Simulation summary

* γ′-Fe4N(111) surface (Pm-3m, cubic), terminated by a half layer of N over 4 Fe: DFT-r2SCAN change in distance of the outermost N atoms from the slab midplane on relaxation -0.01 angstrom
* C17H9Cl2NO3Pb(100) surface (P-1, triclinic), terminated by H over Cl: r²SCAN+rVV10 change in distance of the outermost H atoms from the slab midplane on relaxation -0.33 angstrom
* LaPdSiN(100) surface (P4/nmm, tetragonal), terminated by LaPdSiN over LaPdSiN: DFT-r2SCAN change in distance of the outermost La atoms from the slab midplane on relaxation -0.23 angstrom, change in distance of the outermost Pd atoms from the slab midplane on relaxation -0.04 angstrom, change in distance of the outermost Si atoms from the slab midplane on relaxation 0.12 angstrom, change in distance of the outermost N atoms from the slab midplane on relaxation -0.38 angstrom
* Ca2Fe2Ge2C(001) surface (C2/m, monoclinic), terminated by CaGe over Fe: DFT-r2SCAN change in distance of the outermost Ge atoms from the slab midplane on relaxation -0.06 angstrom, change in distance of the outermost Ca atoms from the slab midplane on relaxation -0.03 angstrom
* Fe4O(PO4)2(001) surface (P21/c, monoclinic), terminated by O over a half layer of Fe2O6 and FeP: r²SCAN+U change in distance of the outermost O atoms from the slab midplane on relaxation 0.00 angstrom
* Ba3SrBiO6 (R-3), (10-11) surface, ending in half a plane of Bi over O and BaO: DFT-r2SCAN change in distance of the outermost Bi atoms from the slab midplane on relaxation 0.20 angstrom
* kosmochlor (NaCrSi2O6), (110) slab, terminated by O over CrO: r²SCAN+U change in distance of the outermost O atoms from the slab midplane on relaxation 0.05 angstrom
* TaNb2C3 (C2/m), (131) surface, ending in TaNb2C3 over TaNb2C3: DFT-r2SCAN change in distance of the outermost C atoms from the slab midplane on relaxation 0.05 angstrom, change in distance of the outermost Nb atoms from the slab midplane on relaxation -0.13 angstrom, change in distance of the outermost Ta atoms from the slab midplane on relaxation -0.14 angstrom
* Ba2CaWN4(101) surface (Fddd, orthorhombic), terminated by Ba over Ca: DFT-r2SCAN change in distance of the outermost Ba atoms from the slab midplane on relaxation -0.47 angstrom
* LiSr2Al(CN2)4(110) surface (C2/c, monoclinic), terminated by N over LiSrC: DFT-r2SCAN change in distance of the outermost N atoms from the slab midplane on relaxation -0.07 angstrom
* double perovskite Ca2CoWO6(001) surface, terminated by a half layer of Ca2O2 over 2 O: r²SCAN+U change in distance of the outermost O atoms from the slab midplane on relaxation 0.03 angstrom, change in distance of the outermost Ca atoms from the slab midplane on relaxation -0.33 angstrom
* FeCo3Ga2(10-11) surface (P-3m1, trigonal), terminated by 0.5 Co (out of 3 Co) over a half layer of Ga, 2.5 Co (out of 3 Co) and Fe2Ga: DFT-r2SCAN change in distance of the outermost Co atoms from the slab midplane on relaxation -0.31 angstrom
* Ca5Pd2Au(001) surface (I4/mcm, tetragonal), terminated by a half layer of Au over 2 Ca: DFT-r2SCAN change in distance of the outermost Au atoms from the slab midplane on relaxation -0.67 angstrom
* BaNi9P5(10-10) surface (P63/mmc, hexagonal), terminated by a half layer of Ba over 2 Ni: DFT-r2SCAN change in distance of the outermost Ba atoms from the slab midplane on relaxation -0.12 angstrom
* Sc6Sn2C (Fm-3m), (111) surface, ending in Sc3Sn over C: DFT-r2SCAN change in distance of the outermost Sc atoms from the slab midplane on relaxation -0.01 angstrom, change in distance of the outermost Sn atoms from the slab midplane on relaxation 0.04 angstrom
* YScGeO5(100) surface (C2/c, monoclinic), terminated by O over O and YScGeO: DFT-r2SCAN change in distance of the outermost O atoms from the slab midplane on relaxation -0.04 angstrom
* NiV2Te2O10(101) surface (P-1, triclinic), terminated by a half layer of Te over O: r²SCAN+U change in distance of the outermost Te atoms from the slab midplane on relaxation -0.03 angstrom
* Sr2NF(100) surface (Fd-3m, cubic), terminated by Sr over NF: DFT-r2SCAN change in distance of the outermost Sr atoms from the slab midplane on relaxation -0.05 angstrom
* Sn2Te3(101) surface (Pnma, orthorhombic), terminated by a half layer of Te over Te, a half layer of Te and Sn: r²SCAN+rVV10 change in distance of the outermost Te atoms from the slab midplane on relaxation -0.53 angstrom
* MgCdTe2 (P3m1), (11-20) surface, ending in MgCdTe2 over MgCdTe2: r²SCAN+rVV10 change in distance of the outermost Mg atoms from the slab midplane on relaxation -0.58 angstrom, change in distance of the outermost Cd atoms from the slab midplane on relaxation -0.58 angstrom
* CuRhSiS4(101) surface (Imma, orthorhombic), terminated by a half layer of Si over Cu: DFT-r2SCAN change in distance of the outermost Si atoms from the slab midplane on relaxation 0.03 angstrom
* CuHg2GaTe4(001) surface (I-42m, tetragonal), terminated by a half layer of Hg over 2 Te: r²SCAN+rVV10 change in distance of the outermost Hg atoms from the slab midplane on relaxation -1.36 angstrom
* 24R-SiC (R3m), (11-20) surface, ending in SiC over SiC: DFT-r2SCAN change in distance of the outermost C atoms from the slab midplane on relaxation -0.02 angstrom, change in distance of the outermost Si atoms from the slab midplane on relaxation -0.24 angstrom
* Ag2GeTeS2 (Imm2), (100) surface, ending in Ag2GeTeS2 over Ag2GeTeS2: r²SCAN+rVV10 change in distance of the outermost Ag atoms from the slab midplane on relaxation -0.79 angstrom, change in distance of the outermost Ge atoms from the slab midplane on relaxation -0.44 angstrom, change in distance of the outermost Te atoms from the slab midplane on relaxation 0.15 angstrom, change in distance of the outermost S atoms from the slab midplane on relaxation 0.27 angstrom